| Formula | Case | Functional | Remark | Ru 3d5/2 chemical shift referenced to the substrate's own Ru 3d5/2 line [eV] |
|---|---|---|---|---|
| RuAl(110) (clean surface) | Ru atom (bonded to 7 C, and to 2 Al of the surface) of intact adsorbed tricarbonyl(2,3-dimethylbutadiene)ruthenium, adsorbed at an areal density of 1.00/nm² | RPBE ΔSCF on r²SCAN+rVV10 geometries | its lab check passed, but had no case like this; at best metastable, as a reacted form is lower; less sure for a transition metal in a compound | 1.56 |